Simulation summary

Si(100)-p(2×2) (clean, buckled dimers), surface Si atom (bonded to 3 Si, and to Ga of the adsorbate; 0.2 Å below the adsorbate-free surface's top heavy atom) beside reacted GaEt3 (split into C4H10Ga (on Si) and C2H5 (on Si)), adsorbate coverage of 0.85 per nm²
functional: r²SCAN+rVV10
remark: other products may be lower
shortest Si–Si bond: 2.36 Å
longest Si–Si bond length: 2.42 Å
Si–Ga bond length to the adsorbate: 2.43 Å